{"formula": "BiInSe3", "sg": "P1", "case": "no spin", "xc": "r²SCAN+rVV10", "enthalpy of formation [eV atom⁻¹]": -0.54}